{"compound": "YLuTa2O8", "space_group": "P2", "method": "DFT (PBEsol)", "theoretical band gap [eV]": 4.06}
{"compound": "SnGe4Se2Te3", "space_group": "Cm", "system": "(010) face, thickness t = 6.2 Å", "method": "HSE06@PBE", "theoretical band gap [eV]": 0.81}
{"compound": "Sb2Se3", "space_group": "Pnma", "system": "ultrathin sheet, 1L", "method": "HSE06@PBE", "theoretical band gap [eV]": 1.36, "experiment": "bulk Sb2Se3 (Pnma): band gap = 1.2 eV (300 K)"}
{"compound": "Al2PAs", "space_group": "R3m", "method": "HSE06@PBE", "theoretical band gap [eV]": 2.04}
{"compound": "In2AlGaO6", "space_group": "Cm", "method": "DFT (PBE)", "theoretical band gap [eV]": 1.87}
{"compound": "Zr2TiSnN4Cl4", "space_group": "Fmm2", "method": "DFT-LDA", "theoretical band gap [eV]": 1.22}
{"compound": "H4NBr", "space_group": "P-43m", "system": "(110) surface, 5.6 Å film", "method": "PBE+D3", "theoretical band gap [eV]": 4.15}
{"compound": "LaSi2TaO8", "space_group": "I-4m2", "system": "(100) surface, 6.9 Å film", "method": "HSE06@PBE", "theoretical band gap [eV]": 5.09}